La3Au3Bi4 (space group I-43d), Cd substituting for Au, 1 in 12
functional: HSE06
computed largest spacing between adjacent energy levels near the Fermi level: 0.660 eV
computed electronic gap between occupied and empty levels: 0.000 eV

Hf3Se4Te2 (space group C2/m), isolated sheet, 2 layers
functional: optB88-vdW
VBM depth below vacuum: 5.21 eV

Cd3Hg2Se4Te (space group P1), Zn substituting for Hg (next to 2 Se and 2 Te), 1 in 6
functional: BEEF-vdW
ΔE_sub: -1.07 eV

MgHN (space group Ama2)
functional: PET-OMat-S+D3(BJ) (machine-learned potential)
heat of formation: -0.75 eV per atom

RbSnCl3 (space group P21/m), (001) surface, 7.8 Å film
functional: LDA
remark: doubtful: it includes the strain energy of another functional's geometry
surface energy σ: 0.11 J/m²

NbRuP (space group Pnma), (001) surface, 14.3 Å film
functional: r2SCAN
avg. NN distance r_NN: 2.434 Å
distance between the top and bottom atomic planes of the slab: 12.89 Å
minimum distance between any two atoms: 2.306 Å

Sn2VBaF8 (space group P-1)
functional: r2SCAN+D3(BJ)-ATM
largest atomic spin magnetic moment: 2.401 Bohr magnetons

SnCuNi4 (space group C2/m)
functional: MACE-MPA-0 (machine-learned potential)
lowest zone-center optical phonon frequency (negative if imaginary): 116.7 cm-1